With RPBE//r²SCAN+rVV10, we obtain for the reaction HfCp2Me2 → Hf(C5H5)2Me* + Me* (HfCp2Me2 = bis(cyclopentadienyl)dimethylhafnium) on clean (0001) surface of ruthenium (1.01 nm² cell) (remark: not checked against measurements) a reaction energy before product desorption, relative to the separated reactants of 0.34 eV. Calculations on the band of the C-C stretch of CH bonded to two C and Hf (the higher in wavenumber of 2 such; 2 modes per cell) at the reacting site before the step O-Hf(C5H5)(NMe2)2* → O-HfH(C5H5)(NMe2)* + MeN=CH2 (earlier: HfCp(NMe2)3 binds at O-H and loses NMe2 as HNMe2) on OH-terminated α-cristobalite SiO₂(101) with 4.9 single Si-OH groups per nm² (1.6 nm² cell) with DFT (PBEsol) (remark: not checked against measurements) yield an IR intensity per cell with the field normal to the surface of 0.4 km/mol.